Calculated properties

## β-Si3N4(0001), bare and reconstructed, one impact of a neutral 25 eV Br atom, incident along the normal, aimed at a point 0.1 Å from the highest Si atom, on a line that passes 0.10 Å from Si 0.6 Å below the top and 1.66 Å from N at the top, slab at 0 K, depths below the host's highest atom, negative above it
r2SCAN molecular dynamics results
remark: one trajectory, not a mean
kinetic energy (KE) of the bombarding particle after 1.2 fs: 25.21 eV
kinetic energy (KE) of the bombarding particle after 9.2 fs: 25.38 eV
kinetic energy (KE) of the bombarding particle after 17.2 fs: 25.54 eV
kinetic energy (KE) of the bombarding particle after 25.3 fs: 23.54 eV
kinetic energy (KE) of the bombarding particle after 32.4 fs: 11.60 eV
kinetic energy (KE) of the bombarding particle after 36.4 fs: 4.92 eV

## F/Si(100)-(2×1) (two F per dimer, one on each atom), one impact of a neutral 25 eV Cl atom, incident along the normal, on a line that passes 1.31 Å from Si 2.5 Å below the top and 0.63 Å from Si 3.9 Å below the top, slab at 0 K, depths below the host's highest atom, negative above it
r2SCAN molecular dynamics results
remark: one trajectory, not a mean
kinetic energy (KE) of the bombarding particle after 33.2 fs: 25.47 eV
kinetic energy (KE) of the bombarding particle after 38.6 fs: 24.39 eV
kinetic energy (KE) of the bombarding particle after 62.6 fs: 5.89 eV
kinetic energy (KE) of the bombarding particle after 125.6 fs: 0.80 eV
kinetic energy (KE) of the bombarding particle after 237.1 fs: 1.14 eV
kinetic energy (KE) of the bombarding particle after 343.9 fs: 0.15 eV